Calculated properties

Calculations on Ni2Pd7 (space group Fmmm, no. 69) with DFT (r2SCAN) yield a mean atomic volume of 14.1 A^3/atom.
With GFN1-xTB (tight binding), we obtain for 3R-molybdenum diselenide (uniaxially strained by -2% along [11-20]) (remark: doubtful: it relaxed to a cell whose proportions differ from the given one's by over 8%) a mean atomic volume of 19.9 A^3/atom.
With DFT (PBEsol), we obtain for Mg4SiGeO8 (space group F-43m, no. 216) a mean atomic volume of 9.8 A^3/atom.
With hybrid DFT (HSE06), we obtain for Be4Te3Se (space group Amm2) a mean atomic volume of 22.0 A^3/atom.
With hybrid DFT (HSE06), we obtain for ZnFeSb (space group P4/nmm, no. 129) (remark: doubtful: a missing or small moment may come from starting with too little spin, or none) a mean atomic volume of 16.2 A^3/atom.
With hybrid DFT (HSE06), we obtain for InGaP2O8 (space group C2, no. 5) a mean atomic volume of 15.8 A^3/atom.
Calculations on Sr2CaS3 (space group P-3m1) with SOGGA yield a mean atomic volume of 25.0 A^3/atom.
With PET-OMat-S (machine-learned potential), we obtain for TiTa4Mo (space group C2/m) a mean atomic volume of 17.6 A^3/atom.